crystal; case; method; remark; Eea relative to the bulk conduction-band edge (mean of both sides) [eV]
a free-standing (100) film of 6 cation layers cut from polar orthorhombic (Pca21) ZrO2; polar axis c, at -3% biaxial strain, bare; r2SCAN+rVV10; "not checked against measurements; the k-mesh can miss a band edge"; 3.63
m-HfO2 (111) slab in vacuum (P21/c, 5 cation layers); in-plane lattice relaxed, with areas as cut, bare; one-shot HSE06 on r2SCAN+rVV10 orbitals and geometries; "not checked against measurements; the k-mesh can miss a band edge"; 2.33